Computed values

Formula, Symmetry, Case, Functional, Result
scandium iron hydride Sc2FeH2, I4/mmm, "double counting: fixed, kelvin: 600", PBEsol+DMFT at 600 K with a fixed double counting, "proportion of states on the magnetic ions at the poorer edge of the DMFT band gap, defined as 0 if the gap is absent or set by a broad band 0.0 %"
ε-hafnium dihydride, I4/mmm, -, "r2SCAN, from the Fermi surface", directionally averaged Drude plasma energy 4.10 eV
strontium tin chloride SrSn2Cl6, P-62m, -, the Bethe-Salpeter equation (on r2SCAN's bands), BSE binding energy of the lowest singlet exciton 0.246 eV; energy offset ΔE of the lowest optically bright exciton from the lowest singlet state 0.000 meV; total oscillator strength of the first bright excitonic transition 0.81 per nm³; lowest bright exciton oscillator strength for optimally polarised light 2.4 per nm³
Sr5Sn3, I4/mcm, -, r2SCAN+rVV10, "highest Drude plasma frequency along any direction 0.72 eV; ħω_p,max − ħω_p,min 0.17 eV"
indium tantalum molybdenum sulfide In4TaMoS4, P-6m2, -, rev-vdW-DF2, E_f -0.6 eV atom⁻¹
sodium vanadium fluoride NaVF6, P312, -, DFT-r2SCAN, total (electronic + ionic) dielectric constant 5
PbTeO3, P21/c, -, DFT-HSE06, computed band-gap energy 3.3 eV
In2SbTe2, I4/mmm, -, "r2SCAN, from the optical spectrum", free-carrier plasma energy 6.01 eV
thallium platinum sulfide Tl2PtS2, Cmce, -, r2SCAN+rVV10, E_f -0.5 eV atom⁻¹
titanium vanadium phosphide TiVP, Pnma, -, DFT-r2SCAN, net magnetic moment μ 0.0 μB/atom
Nb4BAs3, P-6m2, -, DFT-r2SCAN, atomic volume 17 Å³/atom
NbPtAl2 intermetallic, Fm-3m, -, DFT-PBE, atomic volume 16 Å³/atom
β-In2Se3, R-3m, -, "r2SCAN, of the electrons alone, at long wavelengths", birefringence magnitude 0.022; n 3.195
NdIrPt2Be2, Pmma, -, r2SCAN+rVV10, "highest Drude plasma frequency along any direction 7.51 eV; ħω_p,max − ħω_p,min 3.99 eV"
strontium fluoroiodide, P63/mmc, -, DFT-r2SCAN, total (electronic + ionic) dielectric constant 10
Ba2Pb intermetallic, P42/mnm, -, HSE06 with spin-orbit coupling, "bandgap calculated using HSE06 with SOC 0.00 eV; signed inversion gap at the HSE06 level (positive if normal, negative if inverted) -0.72 eV; topological gap (HSE06) 0.00 eV"
kesterite silver zinc tin sulfide, -, -, DFT-r2SCAN, net magnetic moment μ 0.0 μB/atom
lithium hafnium chloride, P-31m, -, r2SCAN+rVV10, E_f -2.2 eV atom⁻¹
ThSbTe, P4/nmm, -, DFT-r2SCAN, E_f -1.2 eV atom⁻¹
NbO2(ClO2), Pc, -, r2SCAN+rVV10, atomic volume 14 Å³/atom
thallium silver selenide TlAgSe, Pnma, -, DFT-HSE06, computed band-gap energy 1.1 eV
Sr3ReN4, Fmm2, -, DFT-r2SCAN, E_f -0.8 eV atom⁻¹
PdSeS, P212121, -, r2SCAN+rVV10, D_calc 5.86 g/cm3; formation energy with respect to competing phases 14 meV atom⁻¹; cohesive energy 3.73 eV atom⁻¹
sodium thallium bismuth sulfide NaTlBi2S4, C2/m, -, r2SCAN+rVV10, D_calc 6.37 g/cm3; formation energy with respect to competing phases 5 meV atom⁻¹; cohesive energy 3.30 eV atom⁻¹
Mg2Cd2Ta2O9, P-3c1, -, DFT-r2SCAN, atomic volume 12 Å³/atom
BaS2O3, Pnma, -, DFT-HSE06, high-frequency relative permittivity 3.14; lowest Γ-point optical vibrational wavenumber -5 cm^-1; highest zone-centre vibrational frequency including the LO shift 1194 cm^-1
calcium nickel rhodium nitride Ca2NiRhN2, Pmmm, -, DFT-PBEsol, intrinsic resistivity at 300 K 7 uOhm cm
Ba3I5Cl, Amm2, -, r2SCAN+rVV10, "lowest optic-mode frequency ω_opt,min 45 cm^-1; highest phonon frequency 175 cm^-1"
Li3Ge4Cl11, P-1, -, DFT-r2SCAN, E_f -1.2 eV atom⁻¹
IrAsSe, P213, -, DFT-HSE06, computed band-gap energy 2.1 eV
Ca3PbTi4O12, Pm, -, r2SCAN+rVV10, computed band-gap energy 2.1 eV
ThBeAl intermetallic, P-6m2, -, DFT-r2SCAN, D_calc 7.06 g/cm3; formation energy with respect to competing phases 81 meV atom⁻¹; cohesive energy 4.68 eV atom⁻¹; D(E_F) 0.86 per eV per atom